Within PBEsol, a Zr-for-La substitution (3-fold site) in La7Pt2Te2 (Imm2) (1 out of 21) is found to have an electronic DOS in a window of about ±0.4 eV centered on the Fermi energy of 1.110 states/eV per atom.

Within PBEsol, HgZn3STe3 (Amm2) is found to have a Voigt–Reuss–Hill shear modulus of 21.92 GPa, a Young's modulus E in the Hill approximation of 57.69 GPa, a Poisson's ratio νH in the Hill approximation of 0.316, a longitudinal wave speed cL in a polycrystal of 3.623 km/s, a speed of sound (shear waves, polycrystal) of 1.879 km/s and a θD^el of 208.3 K.

Within mBEEF, a neutral Rh antisite on the W site in WRh7 (Fm-3m) (Rh-rich case, periodic cell with 32 atoms) (remark: doubtful: it includes the strain energy of another functional's geometry) is found to have a formation energy E_f of 0.1 eV.

Within optB88-vdW, I substituting for Br in Ba3InSe4Br (Fmmm) (1 in 4) (remark: doubtful: it includes the strain energy of another functional's geometry) is found to have a ΔE_sub of 0.8 eV.

A (11-20)-oriented film of CuCoS2 (thickness ≈ 12 Å, indices referred to the ordered cell, Zn substituted for the outermost Co) was studied in HSE06, where its calculated E_gap equals 0.0 eV.

BaPb4Te2S3 (Imm2) was studied in r²SCAN, where its formation energy equals -0.9 eV/atom.

A Sc-for-Al substitution (site 3 of 4) in Ga3Al5N8 (Pm) (1 out of 10) was studied in r²SCAN, where its a-axis length equals 5.077 Å, its lattice constant b equals 6.330 Å, its cell parameter along the c axis equals 5.481 Å, its average bond length at the dopant site (4 nearest neighbors) equals 2.069 Å and its relative variation of the volume per atom equals 2.119 %.

Fe4Pt5Ni (P4/mmm) was studied in PET-OMat-S (machine-learned potential), where its Voigt–Reuss–Hill shear modulus equals 133.5 GPa, its Young's modulus E in the Hill approximation equals 340.9 GPa, its stiffness matrix element C11 equals 492.8 GPa, its stiffness matrix element C12 equals 116.4 GPa, its stiffness matrix element C13 equals 187.7 GPa and its stiffness matrix element C33 equals 331.0 GPa.

Within rev-vdW-DF2, Hf2Zr2Se5Te3 (P3m1) is found to have an electronic DOS in a window of about ±0.4 eV centered on the Fermi energy of 0.270 states/eV per atom.

Within HSE06, the CsMnVCl6(11-20) surface (P312) (6.3 Å thick layer) is found to have a calculated E_gap of 3.1 eV.

the PtPd3(11-20) surface (P-6m2) (6.8 Å thick layer) was studied in HSEsol, where its work function equals 5.0 eV.

Within r2SCAN+rVV10, the Zr4FeGa(110) surface (P4/mcc) (4.6 Å thick layer) is found to have a work function of 3.5 eV.

Within MACE-MPA-0 (machine-learned potential), Ir2CoZn (R3m) is found to have an incompressibility of 251 GPa.

A Sn-for-Ga substitution in CaGaAlS4 (C2/c) (1 out of 6) was studied in r2SCAN+rVV10, where its calculated largest gap near EF equals 0.750 eV and its calculated E_gap (HOMO-LUMO) equals 0.410 eV.

Within PBEsol+DMFT, Ti6Al2P (P-62m) is found to have a highest long-lived on-site d-electron moment in the paramagnetic (PM) phase of 0.175 μB, a largest unscreened (instantaneous) d-shell local moment of 1.665 μB and an effective mass enhancement of 1.222.

CuInTe2 (R3m) was studied in HSE06, where its electronic DOS in a window of about ±0.4 eV centered on the Fermi energy equals 0.051 states/eV per atom.